Task: estimate the DFT (PBEsol) result for lead at the tantalum position (Pb_Ta) in tetragonal TaW (P4/nmm) (1 in every 16 substituted).
Answer: near-Fermi-level density of states (DOS, window half-width ≈ 0.4 eV) 0.678 states/eV per atom

Q: What does r2SCAN meta-GGA give for a neutral Nb vacancy in TaNbW6 (P4/mmm) (32-atom cell)?
A: The near-Fermi-level density of states (DOS, window half-width ≈ 0.4 eV) is 0.515 states/eV per atom.